Simulation summary

formula; symmetry; case; functional; result; experiment
FeOCl-type ZrNCl; -; -; hybrid DFT (HSE06); "Nv*K* for holes (HSE06) 3.3; smallest principal hole effective mass (HSE06) 0.37 m0; HSE06 minimum direct VB1–VB2 splitting near the VBM 1.00 eV; assured HSE06 complexity factor for holes 2.8; assured hole density-of-states effective mass (HSE06) 1.39 m0"; -
InGaF6; Pn-3; -; DD-r²SCANH with spin-orbit coupling; calculated VBM–CBM gap 10.74 eV; -
Mn3Al2Si4; Cmcm; double counting: fixed, bands: r2scan, kelvin: 600; r²SCAN+DMFT at 600 K with a fixed double counting; sensitivity of the electrical resistivity to a factor-of-ten decrease in the assumed scattering rate 74 %; -
Y3CS; C2/m; -; DFT (PBEsol); E_f -1.11 eV atom⁻¹; -
Cs3MnO4; I-42m; -; r²SCAN+U; V/N 23.9 Å3/atom; -
FeAl3; P4_2/mnm; -; hybrid DFT (HSE06); "lattice thermal conductivity along the a axis at 300 K from the Boltzmann transport equation with HSE06 11.06 W/mK; lattice thermal conductivity along the b axis at 300 K from the Boltzmann transport equation with HSE06 11.06 W/mK; lattice thermal conductivity along the c axis at 300 K (BTE, HSE06) 8.96 W/mK; Λ50 at 300 K (phonon BTE, HSE06) 51.6 nm; HSE06-BTE average κ_lat at 300 K with no isotope scattering 10.38 W/mK; four-phonon scattering fraction for heat-carrying phonons at 300 K (BTE, HSE06) 3.2 %"; FeAl3 (C2/m): thermal conductivity 7.95 W/(m K) (thin reaction layer between steel and cast Al)
MgZn3; Pm-3m; -; DFT (r2SCAN); "D_calc 5.84 g cm⁻³; E_compound − E_competing phases 96 meV atom⁻¹; cohesive energy (E_coh) 1.56 eV atom⁻¹; electronic density of states at the Fermi level N(EF) 0.29 per eV per atom"; -
BaSrInSbO6; R3; -; hybrid DFT (HSE06); "calculated minimum vertical gap between the valence and conduction bands 3.27 eV; D_calc 6.72 g cm⁻³; E_compound − E_competing phases 15 meV atom⁻¹"; -
Sr3La2Ge2S4; R-3m; -; r²SCAN+rVV10; bulk modulus 61 GPa; -
TlBiS2; R-3m; -; optB86b-vdW; magnetization M 0.00 μ_B/atom; -
CaAgI3; C2/c; (1 0 0) face; DFT (r2SCAN); ionisation energy 6.49 eV; -
Ba3Al2O5Te; P2_13; -; DFT (r2SCAN); magnetization M 0.00 μ_B/atom; -
ZnGa2GeN4; Pmn2_1; -; DFT (r2SCAN); "lattice thermal conductivity along the a axis at 300 K from the Boltzmann transport equation with r2SCAN 89.44 W/mK; lattice thermal conductivity along the b axis at 300 K (BTE, r2SCAN) 92.52 W/mK; phonon thermal conductivity along the c axis at 300 K from r2SCAN Boltzmann transport calculations 97.24 W/mK; MFP below which phonons contribute 50% of κ_lat at 300 K (r²SCAN, BTE) 583.6 nm; r2SCAN-BTE orientationally averaged lattice thermal conductivity at 300 K in the isotopically pure limit 101.65 W/mK; four-phonon scattering fraction for heat-carrying modes at 300 K from the Boltzmann transport equation with r2SCAN 3.7 %"; -
Sc3Hf2Pt2Au3Sn5; Imm2; temperature: 300, bands: hse06, carriers: holes, doping: 19; AMSET without the carriers' screening of phonons (r²SCAN's bands fitted to HSE06's, with spin-orbit coupling); "μh (AMSET, 300 K) 217 cm² V⁻¹ s⁻¹; μh (AMSET, 300 K, second-best axis) 182 cm² V⁻¹ s⁻¹; Fröhlich scattering fraction for holes in the impurity-free crystal at 300 K 93 %; 1/τ_POP (holes, pure crystal, 300 K) 12.9 per ps; hole drift mobility μ computed using AMSET at a carrier density of 10¹⁹ cm⁻³ and 300 K 117 cm² V⁻¹ s⁻¹; p-type conductivity at p = 10¹⁹ cm⁻³ and 300 K (AMSET) 188 S/cm"; -
BiGaGe2Te6; R3; temperature: 600, bands: hse06, carriers: holes, doping: 19; AMSET without the carriers' screening of phonons (r²SCAN's bands fitted to HSE06's, with spin-orbit coupling); "μh (AMSET, 600 K) 22 cm² V⁻¹ s⁻¹; μh (AMSET, 600 K, second-best axis) 29 cm² V⁻¹ s⁻¹; Fröhlich scattering fraction for holes in the impurity-free crystal at 600 K 89 %; 1/τ_POP (holes, pure crystal, 600 K) 99.0 per ps; hole drift mobility μ computed using AMSET at a carrier density of 10¹⁹ cm⁻³ and 600 K 18 cm² V⁻¹ s⁻¹; p-type conductivity at p = 10¹⁹ cm⁻³ and 600 K (AMSET) 29 S/cm"; -
Li10Au3Zn4GaAl2As10; C2; (1 0 -1) face; DFT (r2SCAN); surface energy σ 0.53 J m-2; -